r2SCAN+rVV10 run on amorphous Al3O3N, reaction Al-O + H2 → Al-H + H-O of one molecule with one Al-O bond, at one 1.76 Å bond picked as typical, with the attacked Al bonded to 2 O and 2 N, and the leaving O to 3 Al at angles of 93° and 137° to the bond (remark: not checked against measurements; a learned potential made the glass; the search is unsure in glasses with a metal) finished: energy of the molecule beside the bond before it reacts (relative to the free gas and the empty glass) = 0.59 eV
rev-vdW-DF2 on r2SCAN+rVV10 geometries run on Nb2O5 (amorphous), reaction Nb-O + H2 → Nb-H + H-O of one molecule with one Nb-O bond, at one 1.86 Å bond picked as typical, with the attacked Nb bonded to 6 O, and the leaving O to 2 Nb at an angle of 145° to the bond (remark: not checked against measurements; a learned potential made the glass; the search is unsure in glasses with a metal) finished: energy of the molecule beside the bond before it reacts (relative to the free gas and the empty glass) = 0.14 eV